First-principles data

SevenNet-0 (machine-learned potential) predicts that the (010) surface of PtGe2 (space group Pnnm) (15.5 Å film) has a surface energy of 0.79 J m⁻².

PET-OMat-S (machine-learned potential) predicts that CdHgScNa (space group P4mm) has a lowest q = 0 optical phonon frequency ν_opt (minus sign if imaginary) of 65.76 cm^-1.

DFT (PBEsol) gives ZrTiN2 (space group R-3m) a density of states within about 0.4 eV of the Fermi energy of 0.396 states/eV per atom.

DFT (PBEsol) gives InGaAlAs3 (space group Pm) a hole effective mass m_h* harmonically averaged over directions of 0.084 m0 and an enthalpy of mixing ΔH_mix from the Pm end members In2AlAs3 and Ga2AlAs3 of 7.110 meV per atom.

DFT (PBEsol) predicts that the Al3Ru2 (001) surface (space group I4/mmm) (7.1 Å film) (remark: doubtful: the k-mesh, or the interpolation on it, may be too coarse) has a work function φ of 3.40 eV.

PBE+D3(BJ) gives ordered WS0.25Se1.75 (space group P3m1) a calculated largest energy gap near the Fermi level of 0.760 eV and a calculated highest occupied to lowest unoccupied eigenvalue gap of 0.760 eV.

vdW-DF-C09 predicts that a slab model of the (110) surface of Sc2BC2 (about 9 Å thick) has a density of states within about 0.2 eV of the Fermi energy of 0.314 states/eV per atom.

DFT (PBE) predicts that the InAlGaP3 (11-20) surface (space group P3m1) (9.9 Å film) has an electron affinity of 4.34 eV.